DFT results

r2SCAN molecular dynamics run on (2×1)-reconstructed silicon (100) surface with one fluorine atom bonded to each dimer atom, one impact of a neutral 25 eV Xe atom, incident along the surface normal, on a trajectory passing 1.31 Å from the Si atom 2.5 Å below the top and 0.63 Å from the Si atom 3.9 Å below the top, substrate at 0 K (remark: not checked against measurements; a longer run might end differently; one trajectory, not a mean) finished: relaxed depth of the retained Xe below the topmost host atom (negative if above) = 2.4 Å, distance from the Xe that stays to the nearest Si atom (after relaxing) = 2.67 Å, number of original slab bonds still broken between the remaining atoms after relaxation = 5, newly formed bond count in the slab among the atoms that remain, after relaxation = 8